{"formula": "Au5 Sc1", "sg": "C2/m", "case": "(010) slab, t_film = 6.1 Å", "xc": "HSE", "remark": "doubtful: it includes the strain energy of another functional's geometry", "surface energy γ [J/m2]": 1.15}
{"formula": "Ni3 Sr2", "sg": "P-3m1", "case": "(10-10) slab, t_film = 14.0 Å", "xc": "SG4", "remark": "doubtful: it includes the strain energy of another functional's geometry", "surface energy γ [J/m2]": 1.21}